DFT results

When Si2H6 adsorbed on bare Ti-terminated TiN(111) (coverage 1.08 per nm², intact) is calculated with RPBE (remark: the slab's magnetism is unchecked; at best metastable, as a reacted form is lower in r2SCAN+rVV10), the shortest bond length between an H atom of the adsorbate and an Ti atom of the surface is 1.79 angstrom.